Computed values

Calculations on the surface reaction O2(ads) → 2 O(ads) on Ru(0001) with 1.9 preadsorbed EtCp ligands per nm² (1.59 nm² surface supercell) with r²SCAN+rVV10//rev-vdW-DF2 (remark: the same calculation in rev-vdW-DF2 missed its lab check on clean surfaces' barriers; any barrier to entering the layer is left out; no saddle, as the path falls straight to the products) yield an energy of the proposed path's top relative to the gas-phase reactant of -2.52 eV.
Calculations on Al(CH3)Br2* → Al(CH3)Br* + Br* on Mo(321) with r²SCAN+rVV10//rev-vdW-DF2 (remark: the same calculation in rev-vdW-DF2 missed its lab check; no saddle, as the path falls straight to the products; a reactant or product has no intact minimum; further bonds break past the saddle) yield an energy of the proposed path's top relative to the gas-phase reactant of -3.57 eV.
Calculations on ZnF2* → ZnF* + F* on W(110) with rev-vdW-DF2 (remark: this method missed its lab check; no saddle, as the path falls straight to the products) yield an energy of the proposed path's top relative to the gas-phase reactant of -2.67 eV.
With r²SCAN+rVV10//rev-vdW-DF2, we obtain for the reaction SiH2Cl2* → SiHCl2* + H* on Ir(111) (remark: the same calculation in rev-vdW-DF2 missed its lab check; it probably has a faster way to split; no saddle, as the path falls straight to the products; a reactant or product has no intact minimum) an energy of the proposed path's top relative to the gas-phase reactant of -1.59 eV.